Simulation summary

Crystal, Space group, Theory, Result
ordered Hf0.5Zr0.125Ti0.375, "Pmm2, orthorhombic", DFT (r2SCAN), magnetisation 0.044 T; spin polarisation at Fermi level -4 %
Cs2ReH9, "P-62m, hexagonal", DFT (r2SCAN), nearest neighbours (Re–H) 1.67 Å; nearest neighbours (Cs–H) 2.99 Å
V15Rh, Pm-3m, DFT (r2SCAN), site moments (Rh) 0.03 μB
Rb2KBP2, C2/c, r²SCAN+rVV10, distance to the next valence band 0.01 eV
Sc4TiCu5, "P4/mmm, tetragonal", DFT (r2SCAN), site moments (Ti) 0.72 μB
BaIn3, "Cmcm, orthorhombic", DFT (r2SCAN), nearest neighbours (In–In) 3.07 Å; nearest neighbours (Ba–In) 3.51 Å
SrMgAgAl2, "Imm2, orthorhombic", DFT (r2SCAN), mean Bader basin volume (Sr) 20.4 Å³; mean Bader basin volume (Mg) 8.0 Å³; mean Bader basin volume (Ag) 35.1 Å³; mean Bader basin volume (Al) 26.7 Å³
RbLiSnSb2, "I-4m2, tetragonal", r²SCAN+rVV10, mean Bader basin volume (Rb) 29.4 Å³; mean Bader basin volume (Li) 3.9 Å³; mean Bader basin volume (Sn) 30.6 Å³; mean Bader basin volume (Sb) 46.5 Å³
NaYMgWO6, "P2_1, monoclinic", DFT (r2SCAN), elastic constant (C46) 0.0 GPa
CsSrBi, P4/nmm, r²SCAN shifted to the HSE06 gap + SOC, refractive index at long wavelengths 2.62; electronic permittivity 6.88; refractive index at 589 nm 3.28; birefringence at long wavelengths 0.006; birefringence at 589 nm 0.067; onset of direct absorption at 1 per μm 1.44 eV
SrPdSi, "P2_1/c, monoclinic", DFT (r2SCAN), unscreened plasma energy of free electrons 2.58 eV; least unscreened plasma energy over polarisations 2.25 eV; lowest plasmon 12.53 eV; plasmonic quality −ε1/ε2 at 633 nm 0.22; sunlight absorbed by an opaque piece 47 %; daylight through a 10 nm film 33 %
RbBaNpS4, "I4mm, tetragonal", r²SCAN+rVV10 shifted to the HSE06 gap, refractive index at 589 nm (across c) 2.89; refractive index at 589 nm (along c) 2.69